Experimentally, unstrained C (diamond, Fd-3m) has an electron mass of 0.386 m_e (single crystal, conductivity, time-resolved cyclotron resonance).
Task: estimate the PBE+D3 result for C (Fd-3m) (-3% biaxial strain in the (001) plane, other dimensions held).
Answer: electron effective mass 0.40 m_e

Q: What does LDA give for As2S2Te (I41md, No. 109) (remark: doubtful: it relaxed to a cell whose proportions differ from the given one's by over 8%)?
A: The electron effective mass is 0.28 m_e.

Task: estimate the PBE result for ordered PbSe0.5Te0.5 (Pm, No. 6) (+3% biaxial strain in the (010) plane, other dimensions held) (remark: doubtful).
Answer: electron effective mass 0.26 m_e

Task: estimate the PBEsol+D3(BJ) result for ZnSnO2 (I4mm, No. 107).
Answer: electron effective mass 0.24 m_e

Task: estimate the PBEsol result for Tl2LiInCl6 (P4/mmm).
Answer: electron effective mass 0.59 m_e

Q: What does r2SCAN give for ordered Sn0.25Ge0.75Se (Pm, No. 6) (-2% uniaxial strain along [100])?
A: The electron effective mass is 0.22 m_e.

Q: What does PBEsol give for PbCdSSe (R3m, No. 160)?
A: The electron effective mass is 0.47 m_e.

Task: estimate the PBEsol result for ordered Ga0.5Al0.5Sb (Pmc21, No. 26).
Answer: electron effective mass 0.03 m_e

Q: What does LDA give for ordered PbSe0.75Te0.25 (P4mm, No. 99) (remark: doubtful: the gap is so narrow that the bands may be inverted)?
A: The electron effective mass is 0.39 m_e.

Q: What does LDA (VWN) give for boron nitride (Fmm2, No. 42) (+2.4% uniaxial strain along [100], other dimensions held)?
A: The electron effective mass is 0.48 m_e.

Task: estimate the PBEsol+D3(BJ) result for Ga5AlN6 (Cm, No. 8) (+4.5% biaxial strain in the (100) plane, other dimensions held).
Answer: electron effective mass 0.13 m_e

Q: What does PBEsol give for Be3ZnO4 (Amm2, No. 38) (+2.4% shear strain between [001] and [010])?
A: The electron effective mass is 0.47 m_e.

Task: estimate the r2SCAN result for a two-dimensional crystal of platinum diselenide (-0.5% uniaxial strain in its plane, at right angles to a shortest lattice vector) (remark: doubtful).
Answer: electron effective mass 0.31 m_e

Q: What does r2SCAN give for Cs4PtPd (R-3m, No. 166)?
A: The electron effective mass is 0.54 m_e.

Task: estimate the PBEsol result for monoclinic HfO2 (P21/c).
Answer: electron effective mass 1.26 m_e

Q: What does r2SCAN+rVV10 give for a two-dimensional crystal of ordered Hf0.5Zr0.5S2 (remark: doubtful)?
A: The electron effective mass is 0.48 m_e.

Task: estimate the r2SCAN result for BaSnTi2O6 (Amm2, No. 38).
Answer: electron effective mass 0.96 m_e

In experiments on unstrained SiC (6H, P63mc), the electron mass is 0.61 m_e.
Q: What does LDA give for 27R-silicon carbide (R3m, No. 160) (+1% uniaxial strain along [1-100])?
A: The electron effective mass is 0.38 m_e.

Q: What does r2SCAN give for Mg4CBr4 (I4/mmm, No. 139) (at 3 GPa)?
A: The electron effective mass is 0.18 m_e.

Task: estimate the r2SCAN+D3(BJ) result for HgBr (I4/mmm) (-1.6% uniaxial strain along [100]).
Answer: electron effective mass 0.35 m_e

Task: estimate the r2SCAN+D3(BJ) result for CeOS (F-43m) (remark: doubtful).
Answer: electron effective mass 3.32 m_e

Task: estimate the PBEsol result for BaPbHf2O6 (Pmm2, No. 25).
Answer: electron effective mass 0.92 m_e

Q: What does PBE give for Sr2TiSnO6 (Amm2) (on the lattice of Ba2TiSnO6)?
A: The electron effective mass is 0.51 m_e.

Task: estimate the WC result for Sr2ScNbO6 (Amm2, No. 38) (-1.5% biaxial strain in the (010) plane).
Answer: electron effective mass 0.69 m_e